Within BEEF-vdW, tetragonal Sc3PtNi2 [P4/mmm] is found to have a density of states within about 0.2 eV of the Fermi level of 0.625 states/eV per atom.

Within r²SCAN, the (110) surface of TiNi4Al5 [P4/mmm] (8.1 Å film) is found to have a mean distance to the nearest neighbour of 2.453 Å, a distance between the film's outermost nuclei of 6.286 Å and a shortest distance between two atoms of 2.356 Å.

Within DFT-LDA, the cubic MoCoSi (110) surface [F-43m] (film thickness 5.8 Å) is found to have a density of states within about 0.2 eV of the Fermi level of 0.632 states/eV per atom and a largest spin moment on one atom of 0.002 μB.

Ge substituting for Ga in LaIr2Ga2 [I4/mmm] (1 in 10) was studied in HSE, where its substitution energy equals -0.37 eV.

Within PET-OMat-S (machine-learned potential), the L12 Pt3Ag (311) surface [Pm-3m] (film thickness 4.8 Å) is found to have a surface energy of 1.53 J/m².

A free-standing 2D crystal of monoclinic TiGeTe6 [C2/m] (1-layer slab) was studied in r²SCAN+D3(BJ), where its hole mass (harmonic mean over directions) equals 0.142 m_e.

Within MACE-MPA-0 (machine-learned potential), germanium on the indium site (GeIn) (site 1 of 3) in trigonal Sc2In3GaN6 [P3m1] (substituted fraction x = 1/9) is found to have a substitution energy of 0.37 eV.

The (11-20) surface of CsAgTeCl6 [P312] (6.9 Å film) was studied in HSE, where its ionization potential equals 7.35 eV.

Within HSE, rhombohedral Sc2Rh4ZnSn [R-3m] is found to have a calculated band gap of 0.00 eV.

Within r²SCAN, monoclinic Ba3Pd7In2 [C2/m] is found to have a density of states within about 0.4 eV of the Fermi level of 0.410 states/eV per atom.

ZnTe [R-3m] was studied in rSCAN, where its calculated smallest direct gap equals 1.106 eV. In the lab, ZnTe (sphalerite, F-43m) shows a band gap of 2.2 eV.

Within GGA-PBEsol, the (110) surface of Sc3Ni2Ga [P4/mmm] (9.0 Å film) is found to have a surface energy of 1.41 J/m².

the tetragonal Y2ZrAs3 (100) surface [I4/mmm] (film thickness 8.0 Å) was studied in GGA-PBEsol, where its surface energy equals 1.41 J/m².

Within HSE, the (010) surface of Cu2ZnSiS3Te [Cm] (3.8 Å film) is found to have an electron affinity of 3.35 eV.

the orthorhombic Ca2ZnO3 (110) surface [Cmc2_1] (film thickness 11.2 Å) was studied in HSE, where its mean distance to the nearest neighbour equals 2.055 Å, its distance between the film's outermost nuclei equals 11.54 Å and its shortest distance between two atoms equals 1.933 Å.

Within optB88-vdW, the (010) surface of Sc2MnRh3 [Cmmm] (19.7 Å film) is found to have a work function of 3.71 eV.